Calculated properties

Formula; Symmetry; System; Method; Energy of substitution [eV]
Ga3AlP3As; Pmm2; Se substituting for P (site 3 of 6), 1/12 substitution; DFT (r2SCAN); 0.96